formula  space group  system  theory  remark  result
α-cristobalite SiO2(101) with a single-silanol density of 4.9 nm⁻²  -  reaction O-H* + NbCl5 → O-NbCl4* + HCl (first ligand exchange), slab area 1.63 nm² per cell  HSE06-D3(BJ)//r2SCAN+rVV10  r2SCAN+rVV10 missed its lab check on barriers  activation barrier (from the adsorbed state) 0.56 eV; transition-state energy (relative to the separated reactants) -0.56 eV; reverse barrier (from an intermediate) 0.58 eV; overall barrier (largest rise from any state to a later one, desorption included) 0.56 eV
InGaZnO4:Ge (R3m, 25% substitution on the Ga site, [Ge] = 3.1×10²¹ cm⁻³)  -  layered Ga/Zn ordering, periodically repeated neutral impurities, r2SCAN lattice of the pure host crystal, spin-orbit coupling not included  HSE06 on r2SCAN geometries  not checked against measurements  shift of the valence band edge on doping (aligned at the host's cores) -0.136 eV; spectral weight kept by the valence band edge 96 %; share of the valence band edge on Ge 0.1 %; shift of the conduction band edge on doping (aligned at the host's cores) -0.559 eV; spectral weight kept by the conduction band edge 97 %; share of the conduction band edge on Ge 8.6 %
titanium (Ti)  P6_3/mmc  glide on (10-10) with slip vector 1/3[-12-10], 3% out-of-plane compression, with work against the resulting constant stress counted in the energy  DFT-r2SCAN  not checked against measurements; this method probably overstates the magnetism  unstable stacking fault energy (relaxed only along the normal) 385 mJ/m²; fraction of the slip at the energy's maximum (relaxed only along the normal) 0.4; greatest restoring stress (relaxed only along the normal) 5.53 GPa
B + Sc system (two neutral atoms in free space)  -  energies in the center-of-mass system, collision at zero impact parameter, lowest state found  scalar-relativistic CCSD(T)  not checked against measurements  distance of closest approach (at 1000 eV) 0.3045 Å; distance of closest approach (at 3000 eV) 0.1794 Å